First-principles data

According to rev-vdW-DF2, the band of the rock of CH3 bonded to N (the 3rd highest in wavenumber of 4 such; 2 modes per cell) at the reacting site after the step Hf-O-H* + SiH(NMe2)3 → Hf-O-SiH(NMe2)2* + HNMe2 (earlier: HfCl4 binds at O-H and loses Cl as HCl, then H2O replaces the grafted group's Cl with OH, releasing HCl (three times)) on (101) surface of α-cristobalite SiO<sub>2</sub> with 4.9 Q³ silanols/nm² (computational cell 1.6 nm² in area) (remark: such values missed their lab check in r2SCAN+rVV10; the product may have lower forms) has an intensity-weighted mean harmonic frequency of 1134 cm-1.

At the harmonic transition-state theory on rev-vdW-DF2 level, the reaction HI* → H* + I* on Rh(111) precovered with 2.5 Me-amd per nm² (1.57 nm² cell, Me-amd: N,N'-dimethylacetamidinate) (remark: this method missed its lab check on clean surfaces' barriers; any barrier to entering the layer is left out; the saddle is mainly another motion than the bond's breaking) shows a log10 of the reactive sticking probability at 300 °C, assuming no blocking by the layer of 0.0.

At the r2SCAN level, indium diffusion via vacancies in cubic RuTi (Pm-3m) (Ru-site substitutional–vacancy pair, vacancy also on the Ru site) (remark: not checked against measurements; a structure wasn't relaxed in its final electronic state) shows an E<sub>b</sub>(solute–vacancy), with E<sub>b</sub> > 0 for attraction of 0.13 eV.

At the PBEsol on rescaled r2SCAN geometries level, a free-standing (010) nanofilm (thickness 1.17 nm) of orthorhombic nickel monosilicide (Pnma) (7-atomic-layer slab, ordered Cl adsorption on the top side at a coverage of 3.5 × 10¹⁴ atoms/cm²) (remark: this method missed its lab check on elements' work functions) shows a (Φ<sub>top</sub> + Φ<sub>bottom</sub>)/2 of 4.96 eV.

At the r2SCAN level, a Zn atom (bonded to 4 O; 2.76 Å from the defect) at interstitial H (charge -1; as H on metal; nearest metals In at 1.8 Å, In at 2.2 Å, Zn at 2.8 Å, In at 3.2 Å and Ga at 3.4 Å) in In-Ga-Zn oxide (amorphous, 3:2:1 metal atomic ratio) (remark: such values missed their lab check; a learned potential made the glass; usually not the lowest form at this charge) shows an electric quadrupole interaction constant C_Q(⁶⁷Zn) of -23.9 MHz and a quadrupolar asymmetry parameter η<sub>Q</sub> of 0.58.

At the r2SCAN level, Zn on In's site next to interstitial H in bixbyite In2O3 (Ia-3) (on the In site with 6 O neighbours at a mean 2.19 Å, net spin 1 μB at charge +1 and 0 μB at charge 0, in a metastable form at charge 0) (remark: the host also self-traps holes; from an extrapolated curve; such barriers missed their lab check, and real ones can be far lower) shows a classical hole capture barrier at charge 0 from the configuration coordinate diagram of 0.04 eV and a Marcus hole-capture barrier, q = 0 of 0.05 eV.

At the LAK on r2SCAN geometries level, an O atom (bonded to 1 In and 2 Zn; 2.66 Å from the defect) at interstitial H (charge -1; as H on metal; nearest metals Zn at 1.7 Å, In at 1.9 Å, Zn at 2.2 Å, Zn at 3.3 Å and In at 3.5 Å) in In-Ga-Zn oxide (amorphous, 5:1:6 metal atomic ratio) (remark: such values missed their lab check; a learned potential made the glass; usually not the lowest form at this charge) shows a C_Q(¹⁷O) of 2.77 MHz.

According to ωB97M-V//ωB97X-D3(BJ), the gas-phase conversion of RhCl(PF3)2 to Rh(SiCl3)(PF3)2 via silylation by SiHCl3 with release of HCl (remark: not checked against measurements; an atom bridges the metal and another atom in the product) has a reaction enthalpy ΔH<sub>r</sub> (298 K) of 1.2 kJ/mol, a ΔG<sub>rxn</sub> (100 °C, 1 bar) of 10.3 kJ/mol, a ΔG<sub>rxn</sub> (200 °C, 1 bar) of 13.4 kJ/mol, a ΔG<sub>rxn</sub> (300 °C, 1 bar) of 16.5 kJ/mol and a ΔG<sub>rxn</sub> (400 °C, 1 bar) of 19.6 kJ/mol.

According to r2SCAN, wurtzite-type GaN with lithium substituted on 2.08% and silicon on 4.17% of the cation sites (unstressed, one Ga<sub>45</sub>Si<sub>2</sub>LiN<sub>48</sub> SQS, uniform polarity inversion across the flat-layer hexagonal state) (remark: not checked against measurements) has an energy barrier to polarisation reversal, ΔE<sub>b</sub> of 477.1 meV per formula unit, an energy difference between the reversed and initial states at fixed dopant positions of -0.2 meV per formula unit and a ferroelectric polarization P<sub>s</sub> along c, half of the total reversal 2P_s of 134.2 μC/cm².

According to r2SCAN+rVV10, the band of the O-H stretch of weakly hydrogen-bonded OH bonded to two Ir (one mode per cell) at the reacting site after the step Ru(EtCp)2 → C14H17Ru* + H* (Ru(EtCp)2 dissociates at a C-H bond of an ethyl's CH3) on Ir(111) with fcc-site O at one-quarter-monolayer coverage in a (2×2) arrangement (computational cell 1.0 nm² in area) (remark: the product may have lower forms) has a mean length of the bonds involved in the stretch of 0.972 angstrom, a bond-projected interatomic force constant in Cartesian coordinates of 44.9 eV/Å² and a H···C hydrogen bond distance of 2.46 angstrom.

At the HSE06 level, an Al atom (bonded to 3 N at 1.90 to 1.99 Å and 1 Ga at 2.72 Å; 1.8 Å from the defect's centre; 3.7 Å into the Al0.25Ga0.75N from the interface at the Ga face (0001) of Al0.25Ga0.75N) at an N vacancy (charge -1; 4.0 Å into the Al0.25Ga0.75N from the interface at the Ga face (0001) of Al0.25Ga0.75N) in a stack of Al<sub>2</sub>O<sub>3</sub>/Al<sub>0.25</sub>Ga<sub>0.75</sub>N(0001) stack (remark: one small model of the interface; the glass has partly ordered) shows an IAO atomic charge of aluminum in the electronic ground state of 0.84 e.

According to r2SCAN+rVV10, the reaction O-ZnCl* + H2O → O-Zn(OH)* + HCl (co-reactant's ligand exchange; following O-H* + ZnCl2 → O-ZnCl* + HCl; the grafted Zn is bonded to one O and one OH of the surface) on wurtzite-type ZnO(0001) with a hydroxyl coverage of 5.6 bridging OH per nm² (simulation box cross-sectional area: 1.08 nm2) (remark: other bonds change too; the polar slab has an unscreened field; the reference surface relaxed to a lower form; the surface rearranged as it relaxed) has a ZPE correction to the reaction energy from separated reactants to separated products of -0.04 eV.

At the r2SCAN level, osmium on the indium site in ZB indium(III) phosphide (total magnetic moment 0 μB for q = +1 and 1 μB for q = 0) (remark: such values missed their lab check) shows a reorganization energy in charge state +1, from the optimized geometry of charge state 0 of 0.15 eV, a HR factor, q = +1, starting at the q = 0 geometry of 9.1, an effective vibrational energy ħΩ of the charge +1 state along the +1/0 configuration coordinate of 14 meV, a reorganization energy in charge state 0, from the optimized geometry of charge state +1 of 0.14 eV, a HR factor, q = 0, starting at the q = +1 geometry of 8.9 and an effective vibrational energy ħΩ of the charge 0 state along the +1/0 configuration coordinate of 14 meV.

At the RPBE//r2SCAN+rVV10 level, the removal of one surface atom as AuCl(g) on Au(100) slab, initially bare, with Cl surface coverage of 17.8 atoms per square nanometre (periodic surface cell, 1.34 nm² in area) (remark: not checked against measurements; a lower structure may exist; a rebuilt layer, which a real surface needn't reach; an upper bound) shows a removal energy of the most easily removed site found, with surface species providing any ligands of 0.65 eV.

According to rev-vdW-DF2, atomic H adsorbed on Si-terminated CoSi2(111) precovered with 5.4 N per nm² (1.12 nm² cell) (remark: the surface itself rearranges; the layer rearranges into a lower form than its reference; may include a further rebuilding of the surface; the layer is metastable) has an adsorbate net charge from Bader charge analysis of -0.38 e, a ΔΦ (after minus before adsorption) of -0.05 eV and a highest adsorbate normal-mode frequency (harmonic approximation) of 1529 cm-1.

At the RPBE ΔSCF on r2SCAN+rVV10 geometries level, a surface Co atom (bonded to 9 Co, and to O of the adsorbate; 0.1 Å above the adsorbate-free surface's top heavy atom; one of 3 alike) beside the adsorbed product of the step MoO2Cl2 → MoO2Cl* + Cl* on bare Co(0001) slab (coverage = 1.19/nm2) (remark: its lab check passed, but had no case like this; the product may have lower forms; about the mean of a spin-split line) shows a Co 2p3/2 CLS relative to the substrate component of -0.18 eV.

At the transition-state theory with Eckart tunneling on CCSD(T)//ωB97X-D3(BJ) level, the abstraction reaction BBr<sub>3</sub> + GeH<sub>3</sub> → BBr<sub>2</sub> + GeH<sub>3</sub>Br in the gas phase (remark: this method's rates of abstraction were about tenfold off measurements; its basis overbinds saddles with such heavy atoms, so the barrier is probably too low) shows a log₁₀ of the rate coefficient in cm³ molecule⁻¹ s⁻¹ at 100 °C in the high-pressure limit of -23.1, a log₁₀ of the rate coefficient in cm³ molecule⁻¹ s⁻¹ at 200 °C in the high-pressure limit of -21.1, a log₁₀ of the rate coefficient in cm³ molecule⁻¹ s⁻¹ at 300 °C in the high-pressure limit of -19.7 and a log₁₀ of the rate coefficient in cm³ molecule⁻¹ s⁻¹ at 400 °C in the high-pressure limit of -18.8.

According to r2SCAN, an O atom (bonded to 3 In; 2.54 Å from the defect) at an O vacancy (charge +2; the missing O was bonded to 2 In and 2 Ga; nearest metals Ga at 2.3 Å, In at 2.3 Å, Ga at 2.4 Å, In at 2.6 Å and Ga at 3.4 Å) in amorphous In-Ga-O with In:Ga = 3:1 (remark: such values missed their lab check; a learned potential made the glass; includes a lasting rearrangement of the glass) has a C_Q(¹⁷O) of 4.62 MHz and a quadrupolar asymmetry parameter η<sub>Q</sub> of 0.43.

According to r2SCAN+rVV10, the reaction Ge-S + HCl → Ge-Cl + H-S of one molecule with one Ge-S bond in glassy GeS<sub>2</sub> (single typical site: bond length 2.22 Å, Ge under attack with 4 S neighbors, departing S with 2 Ge neighbors and a bond angle of 106°) (remark: this method missed its lab check on reaction energies; a learned potential made the glass) has a ΔE<sub>rxn</sub> (vs. free molecule + empty glass, negative = favourable) of 0.14 eV.

According to HSE06, a hydrogen interstitial defect neighboring strontium on the hafnium site in monoclinic hafnium dioxide (most stable geometry for each charge state) (remark: not checked against measurements) has an Ω<sub>rel</sub> for q = -1 with E<sub>F</sub> at the valence-band maximum of 13.7 Å³, a ΔV<sub>rel</sub> (q = -1, E<sub>F</sub> = E<sub>C</sub>) of 13.7 Å³, a ∂E^f/∂ε<sub>biax</sub>, (001) plane, tensile ε > 0, q = -1, E<sub>F</sub> = VBM of -313 meV/% and a formation energy change per unit tensile strain under [100] uniaxial stress, q = -1, E<sub>F</sub> at the valence band maximum of -129 meV/%.

According to HSE06 ΔSCF on r2SCAN+rVV10 geometries, a surface O atom (bonded to 3 Zr, and to Zr of the adsorbate; 0.9 Å below the adsorbate-free surface's top heavy atom) beside the adsorbed product of the step O-H* + O-Zr(C5H5)(NMe2)2* → (O)2Zr(C5H5)(NMe2)* + HNMe2 (earlier: ZrCp(NMe2)3 binds at O-H and loses NMe2 as HNMe2) on ZrO<sub>2</sub>(-111) (monoclinic, hydroxylated, bridging OH at 4.5 nm⁻²) (coverage = 0.75/nm2) (remark: its lab check passed, but had no case like this; the product may have lower forms) has an O 1s binding energy (referenced to the vacuum level of the adsorbate-free surface, calibrated to one measured line) of 534.35 eV and an O 1s CLS relative to the substrate component of -0.28 eV.

According to r2SCAN+rVV10, barium and niobium co-doped ZrO<sub>2</sub>, antipolar orthorhombic phase (Pbca), at 6.25% and 12.5% of cation sites, respectively (zero pressure, one Zr<sub>26</sub>Nb<sub>4</sub>Ba<sub>2</sub>O<sub>64</sub> SQS) (remark: not checked against measurements) has an energy above the polar orthorhombic phase (Pca2_1) of -16.4 meV per formula unit.

According to HSE06 on r2SCAN geometries, Ru_i in amorphous GeSe (charge state +2, E<sub>F</sub> at midgap, averaged over the lowest-energy site of each cell) (remark: not checked against measurements; a learned potential made the glass; the glass settled further in some cells) has a solution energy relative to a free ruthenium atom of -5.67 eV.

At the r2SCAN level, a Zn atom (bonded to 4 O; 2.09 Å from the defect) at an O vacancy (charge +2; the missing O was bonded to 3 In and 1 Zn; nearest metals Zn at 2.1 Å, In at 2.3 Å, In at 2.4 Å, In at 2.6 Å and Ga at 3.8 Å) in In-Ga-Zn oxide (amorphous, 3:1:1 metal atomic ratio) (remark: such values missed their lab check; a learned potential made the glass) shows an electric quadrupole interaction constant C_Q(⁶⁷Zn) of -28.1 MHz and a quadrupolar asymmetry parameter η<sub>Q</sub> of 0.61.